Computed values

- Zn5Ga3 in R-3m: PET-OMAD-S (machine-learned potential) lowest optical phonon frequency at Γ (imaginary shown as negative) 17.22 1/cm
- BiAlPAs in P3m1: MACE-MPA-0 (machine-learned potential) lowest optical phonon frequency at Γ (imaginary shown as negative) 18.28 1/cm
- Ga4PN3 in P-43m, external pressure of 5 GPa: PBE lowest optical phonon frequency at Γ (imaginary shown as negative) 147.8 1/cm
- CdYPd in P-62m: SevenNet-0 (machine-learned potential) lowest optical phonon frequency at Γ (imaginary shown as negative) 48.67 1/cm
- Co3Pd in P-6m2: MACE-MPA-0 (machine-learned potential) lowest optical phonon frequency at Γ (imaginary shown as negative) 93.28 1/cm
- MoW3 in Fm-3m, lattice parameters set to Nb3Mo values: MACE-MPA-0 (machine-learned potential) lowest optical phonon frequency at Γ (imaginary shown as negative) 123.9 1/cm
- Al2TeSe in R3m, on the lattice of Ga2TeSe: LDA lowest optical phonon frequency at Γ (imaginary shown as negative) 57.05 1/cm
- AlAs, uniaxially strained by +4.5% along [001], zero transverse strain: PBE+D3(BJ) lowest optical phonon frequency at Γ (imaginary shown as negative) 339.5 1/cm, average electronic part of the relative permittivity 9.671; vs experiment: unstrained AlAs (zincblende, F-43m): electronic permittivity = 8.16
- HgCdSb in F-43m: PBEsol lowest optical phonon frequency at Γ (imaginary shown as negative) 75.84 1/cm
- Zn6S3Se2Te in P4/mmm: SevenNet-l3i5 (machine-learned potential) lowest optical phonon frequency at Γ (imaginary shown as negative) -115.3 1/cm
- alpha-alane (AlH3), -2.25% (10-10) biaxial strain, out-of-plane dimension fixed: PBEsol lowest optical phonon frequency at Γ (imaginary shown as negative) 288.5 1/cm, average electronic part of the relative permittivity 5.200, orientationally averaged refractive index in the long-wavelength limit 2.280
- Al3PAs2 in Imm2: r2SCAN+rVV10 lowest optical phonon frequency at Γ (imaginary shown as negative) 101.9 1/cm